Simulation summary

the gas-phase abstraction Ta(CH3)3Cl2 + NH2 → Ta(CH2)(CH3)2Cl2 + NH3 / transition-state theory with Eckart tunneling on PW6B95-D3(BJ)//ωB97X-D3(BJ) (remark: not checked against measurements) / log₁₀ of the rate coefficient in cm³ molecule⁻¹ s⁻¹ at 100 °C in the high-pressure limit: -16.5 / log₁₀ of the rate coefficient in cm³ molecule⁻¹ s⁻¹ at 200 °C in the high-pressure limit: -15.9 / log₁₀ of the rate coefficient in cm³ molecule⁻¹ s⁻¹ at 300 °C in the high-pressure limit: -15.4 / log₁₀ of the rate coefficient in cm³ molecule⁻¹ s⁻¹ at 400 °C in the high-pressure limit: -15.0
α-cristobalite SiO2(101) surface with 4.9 single silanol groups/nm², reaction Zr-O-H* + ZrCl4 → Zr-O-ZrCl3* + HCl (next cycle's ligand exchange; following O-H* + ZrCl4 → O-ZrCl3* + HCl and then O-ZrCl3* + H2O → O-ZrCl2(OH)* + HCl and then O-ZrCl2(OH)* + H2O → O-ZrCl(OH)2* + HCl and then O-ZrCl(OH)2* + H2O → O-Zr(OH)3* + HCl; the grafted Zr is bonded to one O and one OH of the surface), 1.63 nm² cell / RPBE//r2SCAN+rVV10 (remark: r2SCAN+rVV10 missed its lab check on barriers; a lower path may exist) / ΔE‡ relative to the adsorbed reactants: 0.78 eV / transition-state energy relative to the separated reactants: 0.49 eV / reverse barrier from the adsorbed products: 0.08 eV / overall activation energy (maximum energy increase from any state to any later state, including desorption): 0.78 eV
Ga-Zn-O in the amorphous phase (Ga:Zn at. ratio 1:2), O atom (bonded to 2 Ga and 1 Zn; 3.54 Å from the defect) at interstitial H (charge -1; as a hydroxyl; nearest metals Zn at 2.5 Å, Zn at 2.6 Å, Ga at 2.7 Å, Zn at 2.7 Å and Ga at 2.7 Å) / DFT (r2SCAN) (remark: not checked against measurements; a learned potential made the glass; metals trap two of the electrons, and in HSE06 such forms are almost never as stable as charge +1; includes a lasting rearrangement of the glass; without the cell's charged background, about 0.2 eV higher per unit of positive charge; with the core hole its sign may differ) / initial-state O 1s core-level binding energy shift relative to the O average in the defect-free film: -0.06 eV / initial-state ΔBE(O 1s) vs. the same atom without the defect: -0.33 eV
N on O's site with added H near the interface of amorphous SiO2 on amorphous InGaZnO4, 3.0 Å into the amorphous InGaZnO4 from interface 1 / DFT (r2SCAN) (remark: one site in one model; the passivant doesn't stay bonded at the defect; this method missed its lab check) / r(O-H) at charge +6: 1.041 Å / harmonic ν(O-H) at charge state +6: 2279 cm-1 / anharmonically corrected O-H stretching frequency, q = +6: 1552 cm-1 / harmonic O-D stretching-mode wavenumber in the +6 charge state: 1659 cm-1 / O-D stretch frequency including anharmonicity, defect charge +6: 1238 cm-1
missing C atom near the Al2O3/4H-SiC(0001) interface, 5.9 Å into the 4H-SiC from interface 2, the C face, (000-1), of 4H-SiC against Al2O3, at a site bonded to 4 Si / hybrid DFT (HSE06) (remark: one site in one model) / net magnetic moment (spin only) in charge state -2: 0.00 Bohr magnetons / d(Si–Si), shortest across the vacancy in the -2 charge state: 2.46 Å
Al,V co-doped antipolar orthorhombic Pbca HfO2 with 9.38% Al and 9.38% V on the cation sites, stress-free, one quasi-random Hf26Al3V3O64 cell / DFT (LDA) (remark: not checked against measurements) / total energy difference with respect to the polar Pca2_1 polymorph: 23.9 meV per formula unit
diamond cubic Si [Fd-3m], C on Si's site next to C on Si's site, net spin 0 μB at charge 0 and 1 μB at charge -1 / HISS (remark: the spin is unsure; may be a broken-symmetry spin state; the pair isn't bound at some charges; other motions may carry the capture; such barriers missed their lab check, and real ones can be far lower) / Marcus barrier for conduction-band electron capture by the 0 charge state: 0.39 eV
Si2H6 adsorbate on Ir(111) with a preadsorbed Me-amd density of 2.5 nm⁻², 1.61 nm² cell, Me-amd: N,N'-dimethylacetamidinate / RPBE//rev-vdW-DF2 (remark: the same calculation in rev-vdW-DF2 missed its lab check on clean surfaces; it may split as it lands) / E_ads (negative if bound): 0.37 eV